Simulation summary

With spin-polarised G₀W₀@HSE06 (with PBEsol+U's spin-orbit coupling added), we obtain for V3Si2O8 (space group #64) (start: HSE06) a fundamental gap from one-shot GW on top of HSE06 including spin–orbit effects of 1.89 eV, an energy separation between spin-up and spin-down conduction band minima from one-shot GW on HSE06 with spin-orbit interaction of 0.00 eV and an energy of the lowest unoccupied d state above the CBM (G0W0 on HSE06, with SOC) of 0.00 eV.